Computed values

[r²SCAN] Ca2PtGe2 (calcium platinum germanide) in C2/m: intraband plasma frequency = 3.38 eV, √⟨v_F²⟩ = 5.41 ×10⁵ m/s, product of electrical resistivity ρ and carrier mean free path λ = 24.8 ×10⁻¹⁶ Ω m², ħω_p,min = 1.94 eV, ω_p,max = 4.59 eV, ρλ along the most favorable axis = 14.0 ×10⁻¹⁶ Ω m²
[r²SCAN] Ba4In3 in R-3m: intraband plasma frequency = 1.51 eV, √⟨v_F²⟩ = 2.82 ×10⁵ m/s, product of electrical resistivity ρ and carrier mean free path λ = 67.0 ×10⁻¹⁶ Ω m², ħω_p,min = 1.31 eV, ω_p,max = 1.60 eV, ρλ along the most favorable axis = 60.3 ×10⁻¹⁶ Ω m²
[r²SCAN] Sc2TiP3 (scandium titanium phosphide) in C2/m: intraband plasma frequency = 3.76 eV, √⟨v_F²⟩ = 5.11 ×10⁵ m/s, product of electrical resistivity ρ and carrier mean free path λ = 18.5 ×10⁻¹⁶ Ω m², ħω_p,min = 3.61 eV, ω_p,max = 3.92 eV, ρλ along the most favorable axis = 16.9 ×10⁻¹⁶ Ω m²
[r²SCAN] Sc2ZnSi2 in C2/m: intraband plasma frequency = 2.67 eV, √⟨v_F²⟩ = 3.06 ×10⁵ m/s, product of electrical resistivity ρ and carrier mean free path λ = 23.3 ×10⁻¹⁶ Ω m², ħω_p,min = 2.47 eV, ω_p,max = 2.88 eV, ρλ along the most favorable axis = 18.9 ×10⁻¹⁶ Ω m²
[r²SCAN] Sr2Cu2Ga3 in C2/m: intraband plasma frequency = 3.89 eV, √⟨v_F²⟩ = 6.12 ×10⁵ m/s, product of electrical resistivity ρ and carrier mean free path λ = 21.9 ×10⁻¹⁶ Ω m², ħω_p,min = 1.98 eV, ω_p,max = 4.68 eV, ρλ along the most favorable axis = 15.5 ×10⁻¹⁶ Ω m²
[r²SCAN] HfNi2P2 (hafnium nickel phosphide) in P-3m1: intraband plasma frequency = 4.16 eV, √⟨v_F²⟩ = 4.35 ×10⁵ m/s, product of electrical resistivity ρ and carrier mean free path λ = 14.1 ×10⁻¹⁶ Ω m², ħω_p,min = 3.95 eV, ω_p,max = 4.54 eV, ρλ along the most favorable axis = 12.3 ×10⁻¹⁶ Ω m²
[r²SCAN] Ba-Ca-Mg-Pt compound BaCa2MgPt in P4/mmm: intraband plasma frequency = 3.11 eV, √⟨v_F²⟩ = 5.33 ×10⁵ m/s, product of electrical resistivity ρ and carrier mean free path λ = 28.2 ×10⁻¹⁶ Ω m², ħω_p,min = 2.91 eV, ω_p,max = 3.48 eV, ρλ along the most favorable axis = 23.7 ×10⁻¹⁶ Ω m²
[r²SCAN] MgPd5Bi in P4/mmm: intraband plasma frequency = 4.82 eV, √⟨v_F²⟩ = 6.65 ×10⁵ m/s, product of electrical resistivity ρ and carrier mean free path λ = 15.9 ×10⁻¹⁶ Ω m², ħω_p,min = 4.49 eV, ω_p,max = 5.42 eV, ρλ along the most favorable axis = 14.2 ×10⁻¹⁶ Ω m²